DFT results

Crystal  Symmetry  Case  Theory  Remark  Result
SnO with Na impurities at 10^19.25 cm⁻³, grown at 700 °C under conditions corresponding to 1 on a scale from anion-poor (0) to anion-rich (1)  -  -  VASP (PBEsol with hybrid band edges)  -  log₁₀(p/cm⁻³) 19.09; acceptor depth 0.0606 eV; log₁₀(compensating charge density/cm⁻³) 15.86; μ − μ_sat -0.0342 eV
PbSc3O (110)  Pm-3m  -  DFT (r2SCAN)  -  vacuum work function 3.30 eV
In2O3: In2O3 with 1 N and 2 H added, in charge state −1, structure 776a2a  -  -  Ours   (PBEsol)  -  energy relative to the starting structure -3.14 eV
CoNiP  Pnma  (210) surface  RPBE  relaxed again to a volume 9% larger than its try's  nitrogen adsorption energy calculated with the RPBE functional -0.08 eV; oxygen adsorption energy calculated with the RPBE functional 0.28 eV; ΔE_N* − ΔE_O* (RPBE) -0.35 eV